α-cristobalite SiO<sub>2</sub>(101) slab with 4.9 Si-bound CH<sub>3</sub> per nm² of surface, surface C atom (bonded to 3 H, and to C of the adsorbate; 0.5 Å above the adsorbate-free surface's top heavy atom) beside reacted CO (turned into C2H3O (with CH3 from the slab, on Si)), coverage 0.61 per nm² / HSE06 ΔSCF on r2SCAN+rVV10 geometries (remark: its lab check passed, but had no case like this; other products may be lower) / C 1s binding energy (referenced to the vacuum level of the adsorbate-free surface, calibrated to one measured line): 289.95 eV